a-InGaZnO4 (cooling rate 270 K/ps), H atom (of a hydroxyl; nearest O at 0.991 and 1.71 Å; its O has Zn at 1.94 Å (which has 4 O), Ga at 2.13 Å (5 O), In at 2.39 Å (6 O)) at interstitial H (charge -1; as a hydroxyl; nearest metals Zn at 2.1 Å, Ga at 2.3 Å, Ga at 2.5 Å, In at 2.9 Å and In at 3.2 Å) | r2SCAN (remark: such values missed their lab check, which had only other elements; a learned potential made the glass; metals trap two of the electrons, and in HSE06 such forms are almost never as stable as charge +1; includes a lasting rearrangement of the glass) | quadrupole coupling C_Q of ²H: 0.212 MHz | field-gradient asymmetry η: 0.12